r²SCAN run on AgHgVO4 (111) surface [Fdd2, #43] (remark: may be polar) finished: surface energy = 0.6 J/m²
r²SCAN run on Ca2NiTeO6 (011) surface [P21/c, #14] finished: surface energy = 1.2 J/m²
r²SCAN run on KCuZnTe2 (103) surface [I-4m2, #119] finished: surface energy = 0.2 J/m²
r²SCAN run on Nd7ThRu8O24 (012) surface [Pm, #6] finished: surface energy = 1.6 J/m²
GGA-PBEsol run on NaBa2Y3Ag3Te9 (110) surface [Cmcm, #63] finished: surface energy = 0.4 J/m²
r²SCAN run on Ga5Al3SiO14 (01-15) surface [R3, #146] finished: surface energy = 1.5 J/m²
r²SCAN run on LuAgSe2 (100) surface [Pnma, #62] finished: surface energy = 0.5 J/m²
r²SCAN run on Ni2ZnGe [Fm-3m], (110) surface, no spin finished: surface energy = 1.1 J/m²
r²SCAN run on ScNi3 [P-4m2], (100) surface finished: surface energy = 2.0 J/m²
r²SCAN run on K3VO3(O2) [Cm, #8], (021) surface finished: surface energy = 0.4 J/m²
r²SCAN run on zincblende BeSe (110) surface finished: surface energy = 0.6 J/m²
r²SCAN run on defect chalcopyrite HgAl2S4 (100) surface finished: surface energy = 0.5 J/m²
r²SCAN run on B9C2N9 (001) surface [Pm, #6] finished: surface energy = 0.1 J/m²
r²SCAN run on olivine-type Mg2SnS4 (121) surface finished: surface energy = 0.5 J/m²
r²SCAN run on Ru5Pd2 (0001) surface [R-3m, #166] finished: surface energy = 1.3 J/m²
r²SCAN run on Zr3Ni2Si3 (11-20) surface [P-62m, #189], non-spin-polarized finished: surface energy = 1.8 J/m²